First-principles data

Antisite praseodymium on the lithium sublattice in PrLiO2 in P21/c (at the chemical potential limit most favorable to the defect) was studied in r2SCAN with HSE06 band edges (remark: further charges may be stable), where its formation energy at the VBM for charge state +2 equals -4.92 eV, its formation energy at the VBM for charge state +1 equals -0.90 eV, its formation energy at the VBM for charge state 0 equals 3.41 eV and its formation energy at the VBM for charge state -1 equals 7.97 eV.
F on Te's site in Cu2InAlTe4 in I-42m (in the growth that favours it most) was studied in r2SCAN+rVV10 with HSE06 band edges, where its formation energy at the VBM for charge state +1 equals 1.97 eV and its formation energy at the VBM for charge state -1 equals 2.97 eV.
Chromium incorporated on the copper sublattice in Ga3CuAs2Te2 in P-4m2 (at the chemical potential limit most favorable to the defect) was studied in r2SCAN+rVV10 with HSE06 band edges, where its formation energy at the VBM for charge state 0 equals 1.17 eV.
Within r2SCAN+rVV10 with HSE06 band edges, potassium incorporated on the barium sublattice in Ba2AsSe3Br in Pnma (4c site at fractional coordinates (0.13, 0.25, 0.14), growth optimized for forming this defect) (remark: further charges may be stable) is found to have a formation energy at the VBM for charge state 0 of 0.59 eV and a formation energy at the VBM for charge state -1 of 1.06 eV.
The silver vacancy in C6H4Ag2N2O5 in P21/c (4e (0.02, 0.11, 0.47), μ_i from equilibrium with the host's decomposition phases) was studied in r2SCAN+rVV10 with HSE06 band edges (remark: further charges may be stable), where its formation energy at the VBM for charge state -1 equals 2.05 eV.
Within r2SCAN with HSE06 band edges, the zinc vacancy in ZnHg2S3 in Cmc21 (at the chemical potential limit most favorable to the defect) (remark: further charges may be stable) is found to have a formation energy at the VBM for charge state -2 of 3.00 eV.
Lithium incorporated on the magnesium sublattice in tetragonal WMgSr2O6 (at the chemical potential limit most favorable to the defect) was studied in r2SCAN with HSE06 band edges, where its formation energy at the VBM for charge state +2 equals -0.45 eV and its formation energy at the VBM for charge state -1 equals 2.06 eV.
Within r2SCAN with HSE06 band edges, lanthanum incorporated on the strontium sublattice in CoSrKH6 in F-43m (at the chemical potentials of the host's decomposition phases) (remark: further charges may be stable) is found to have a formation energy at the VBM for charge state +1 of -3.07 eV.